We ran LC-ωPBE-D3(BJ)/SMD//B3LYP-D4 on the aqueous cleavage of the Si-O bond of SiH(OH)2-OSiH3 (a cluster model of hydrogen silsesquioxane) by acid hydrolysis with H3O⁺ (3 further explicit waters, etchant at 1 mol/L, associative path) (remark: this method missed its lab check; probably too high, as the hydronium must stay beside the bond) and found that its G(reactant complex) − G(separated reactants) at 25 °C is 35.8 kJ mol⁻¹, its activation free energy ΔG‡ from the isolated reactants to TS1 at 25 °C (H transfer with formation of the Si-O bond) is 85.0 kJ mol⁻¹, its Gibbs energy of the addition intermediate at 25 °C measured from the isolated reactants is 80.7 kJ mol⁻¹, its ΔG_TS2 (Si-O breaking + H transfer, T = 25 °C, relative to the free reactants) is 82.5 kJ mol⁻¹ and its Gibbs free energy of the product complex relative to the separated reactants at 25 °C is 49.9 kJ mol⁻¹.
When the aqueous cleavage of the Si-Cl bond of SiH(SiH3)2-Cl (a cluster model of silicon after a halogen's etch) by acid hydrolysis with H3O⁺ (3 further explicit waters, etchant at 1 mol/L, direct path with no adduct) is calculated with PBE0-D3(BJ)/SMD//B3LYP-D4 (remark: this method missed its lab check; probably too high, as the hydronium must stay beside the bond), the G(reactant complex) − G(separated reactants) at 25 °C is 35.0 kJ mol⁻¹, the transition-state free energy relative to infinitely separated reactants at 25 °C (Si–O bond forms as Si–Cl bond breaks) is 107.9 kJ mol⁻¹ and the Gibbs free energy of the product complex relative to the separated reactants at 25 °C is 55.5 kJ mol⁻¹.
We ran r2SCAN-D4/SMD//B3LYP-D4 on the aqueous oxidation of the Si-Si bond of SiH-Si across the dimer of a nine-atom cage cut from Si(100) and capped with H (a cluster model of silicon) by HO2⁻ (with 3 extra water molecules treated explicitly, 1 mol L⁻¹ etchant, oxidation via a multistep mechanism) (remark: this method missed its lab check) and found that its G(reactant complex) − G(separated reactants) at 25 °C is 22.5 kJ mol⁻¹, its Gibbs free energy change at 25 °C from the separated reactants to transition state 1 (Si-O bond-forming step) is 30.7 kJ mol⁻¹, its Gibbs energy change on forming the intermediate (bond not yet broken) from the isolated reactants at 25 °C is 15.0 kJ mol⁻¹, its free energy of the second transition state (formation of the Si-O bond with cleavage of the Si-Si and O-O bonds) with respect to the isolated reactants at 25 °C is 12.5 kJ mol⁻¹ and its Gibbs free energy of the product complex relative to the separated reactants at 25 °C is -478.0 kJ mol⁻¹.
We ran ωB97M-V/C-PCM//B3LYP-D4 on the aqueous cleavage of the Si-Si bond of Si(OH)-Si under the dimer of a nine-atom cage cut from Si(100) and capped with H (a cluster model of silicon) by HF (extra explicit waters: 3, etchant: 1 M, mechanism: associative) (remark: this method missed its lab check) and found that its G(reactant complex) − G(separated reactants) at 25 °C is 20.1 kJ mol⁻¹, its ΔG for forming the first intermediate, an adduct, from the separate reactants at 25 °C is 66.1 kJ mol⁻¹, its Gibbs free energy ΔG at 25 °C of the second transition state, in which the Si–Si bond breaks, referenced to infinitely separated reactants is 85.7 kJ mol⁻¹, its G_rel of intermediate 2 after bond scission and attachment of a new group to the center (25 °C, reference: separated reactants) is 78.0 kJ mol⁻¹, its G(TS3, 2 H transfers) − ΣG(isolated reactants) at 25 °C is 79.4 kJ mol⁻¹ and its Gibbs free energy of the product complex relative to the separated reactants at 25 °C is -82.2 kJ mol⁻¹.
We ran PBE0-D3(BJ)/SMD//B3LYP-D4 on Si nitride Si-N scission by H3PO4 (Si(NH2)2F-NH2 cluster, aqueous phase) (extra explicit waters: 3, etchant: 1 M, mechanism: associative) (remark: this method missed its lab check) and found that its G(reactant complex) − G(separated reactants) at 25 °C is -6.3 kJ mol⁻¹, its Gibbs free energy change at 25 °C from the separated reactants to transition state 1 (Si-O bond-forming step) is 4.8 kJ mol⁻¹, its ΔG for forming the first intermediate, an adduct, from the separate reactants at 25 °C is -40.3 kJ mol⁻¹, its G_rel of the 2nd TS (H transfer, 25 °C, reference: reactants at infinite separation) is -38.2 kJ mol⁻¹, its ΔG of the second intermediate vs. separated reactants (adduct, 25 °C) is -74.9 kJ mol⁻¹ and its relative Gibbs energy of the third transition state (Si-O bond formation, 25 °C, separated reactants = 0) is -34.9 kJ mol⁻¹.
We ran ωB97M-V/C-PCM//B3LYP-D4 on Si–N bond cleavage by HF together with H3O⁺ in the silicon nitride cluster model Si(NHSiH3)3-NH2 in aqueous solution (associative reaction path, 1 M etchant as a preformed complex, 3 added explicit waters) (remark: this method missed its lab check) and found that its G(reactant complex) − G(separated reactants) at 25 °C is -38.6 kJ mol⁻¹, its Gibbs free energy of the first transition state (Si-F bond formation and 2 H transfers) relative to the separated reactants at 25 °C is -5.5 kJ mol⁻¹, its ΔG for forming the first intermediate, an adduct, from the separate reactants at 25 °C is -54.3 kJ mol⁻¹, its G_rel of the 2nd TS (H transfer, 25 °C, reference: reactants at infinite separation) is -52.9 kJ mol⁻¹, its ΔG of the second intermediate vs. separated reactants (adduct, 25 °C) is -84.4 kJ mol⁻¹ and its Gibbs free energy of TS3 (Si-N bond cleavage) relative to the separated reactants at 25 °C is -50.2 kJ mol⁻¹.
We ran r2SCAN-D4/SMD//B3LYP-D4 on the aqueous cleavage of the Ge-H bond of Ge(GeH3)(OH)2-H (a cluster model of germanium) by OH⁻ (3 further explicit waters, etchant at 1 mol/L, associative path) (remark: this method missed its lab check) and found that its G(reactant complex) − G(separated reactants) at 25 °C is 6.7 kJ mol⁻¹, its Gibbs free energy change at 25 °C from the separated reactants to transition state 1 (Ge-O bond-forming step) is 33.7 kJ mol⁻¹, its ΔG for forming the first intermediate, an adduct, from the separate reactants at 25 °C is 19.2 kJ mol⁻¹, its Gibbs free energy of TS2 (Ge–H bond cleavage) relative to the separated reactants at 25 °C is 85.3 kJ mol⁻¹, its G_rel of intermediate 2 after bond scission and attachment of a new group to the center (25 °C, reference: separated reactants) is 70.2 kJ mol⁻¹ and its G(TS3, 2 H transfers) − ΣG(isolated reactants) at 25 °C is 76.2 kJ mol⁻¹.
When the aqueous cleavage of the Si-N bond of Si(NH2)2F-NHSiH3 (a cluster model of silicon nitride) by H2SO4 (3 further explicit waters, etchant at 1 mol/L, its parts already together, associative path) is calculated with r2SCAN-D4/SMD//B3LYP-D4 (remark: this method missed its lab check), the G(reactant complex) − G(separated reactants) at 25 °C is -15.8 kJ mol⁻¹, the Gibbs free energy change at 25 °C from the separated reactants to transition state 1 (Si-O bond-forming step) is -4.1 kJ mol⁻¹, the ΔG for forming the first intermediate, an adduct, from the separate reactants at 25 °C is -33.8 kJ mol⁻¹, the ΔG of the second intermediate vs. separated reactants (adduct, 25 °C) is -49.9 kJ mol⁻¹, the relative Gibbs energy of intermediate 3 (adduct, 25 °C, separated reactants = 0) is -88.0 kJ mol⁻¹ and the ΔG (separated reactants → TS4, Si–O bond forms, T = 25 °C) is -57.8 kJ mol⁻¹.
We ran ωB97M-V/C-PCM//B3LYP-D4 on the reaction of NH3 with Si(OH)2F–OSi(OH)3 (model compound for SiO2) that cleaves the Si–O linkage in aqueous solution (extra explicit waters: 3, etchant: 1 M, mechanism: associative) (remark: this method missed its lab check) and found that its G(reactant complex) − G(separated reactants) at 25 °C is 2.4 kJ mol⁻¹, its Gibbs free energy change at 25 °C from the separated reactants to transition state 1 (Si-N bond-forming step) is 32.7 kJ mol⁻¹, its ΔG for forming the first intermediate, an adduct, from the separate reactants at 25 °C is 14.9 kJ mol⁻¹, its G_rel(TS2) at 25 °C (Si–O bond making, isolated reactants = 0) is 56.7 kJ mol⁻¹, its ΔG of the second intermediate vs. separated reactants (adduct, 25 °C) is 48.4 kJ mol⁻¹ and its G(TS3, 3 H transfers) − ΣG(isolated reactants) at 25 °C is 90.5 kJ mol⁻¹.
When the reaction Si(OH)F2-OSiH3 + CH3COOH (aq, Si-O cleavage, SiO2 cluster model) (extra explicit waters: 3, etchant: 1 M, mechanism: associative) is calculated with PBE0-D3(BJ)/SMD//B3LYP-D4 (remark: this method missed its lab check), the G(reactant complex) − G(separated reactants) at 25 °C is 12.3 kJ mol⁻¹, the Gibbs energy of the addition intermediate at 25 °C measured from the isolated reactants is 41.3 kJ mol⁻¹, the relative Gibbs energy of TS2 at 25 °C (Si-O cleavage and 2 H transfers, separated reactants set to zero) is 78.1 kJ mol⁻¹ and the Gibbs free energy of the product complex relative to the separated reactants at 25 °C is 49.5 kJ mol⁻¹.
We ran r2SCAN-D4/SMD//B3LYP-D4 on the scission of the B–O bond in the borosilicate glass model cluster B(OH)2-OSi(OH)3 by aqueous OH⁻ (extra explicit waters: 3, etchant: 1 M, mechanism: associative) (remark: this method missed its lab check) and found that its G(reactant complex) − G(separated reactants) at 25 °C is -31.0 kJ mol⁻¹, its activation free energy ΔG‡ from the isolated reactants to TS1 at 25 °C (H transfer with formation of the B-O bond) is 10.5 kJ mol⁻¹, its Gibbs energy of the addition intermediate at 25 °C measured from the isolated reactants is -31.6 kJ mol⁻¹, its Gibbs free energy of TS2 (B–O bond cleavage) relative to the separated reactants at 25 °C is 9.3 kJ mol⁻¹ and its Gibbs free energy of the product complex relative to the separated reactants at 25 °C is -35.4 kJ mol⁻¹.
When the aqueous cleavage of the Si-N bond of Si(NHSiH3)(NH2)2-NH2 (a cluster model of silicon nitride) by OH⁻ (3 further explicit waters, etchant at 1 mol/L, associative path) is calculated with PBE0-D3(BJ)/SMD//B3LYP-D4 (remark: this method missed its lab check), the G(reactant complex) − G(separated reactants) at 25 °C is 23.0 kJ mol⁻¹, the Gibbs free energy change at 25 °C from the separated reactants to transition state 1 (Si-O bond-forming step) is 64.5 kJ mol⁻¹, the ΔG for forming the first intermediate, an adduct, from the separate reactants at 25 °C is 35.7 kJ mol⁻¹, the G_rel of the 2nd TS (H transfer, 25 °C, reference: reactants at infinite separation) is 35.2 kJ mol⁻¹, the ΔG of the second intermediate vs. separated reactants (adduct, 25 °C) is 21.3 kJ mol⁻¹ and the Gibbs free energy of the product complex relative to the separated reactants at 25 °C is -35.1 kJ mol⁻¹.